Simulation summary

perovskite cell of 8 BaTiO3 units with co-substitution of 2 Ba by Na and 2 Ti by Ta, one quasi-random cell, stress-free | PBEsol (remark: not checked against measurements) | ΔEf w.r.t. 0.75 BaTiO3 + 0.25 NaTaO3 (both perovskite) 66.8 meV per formula unit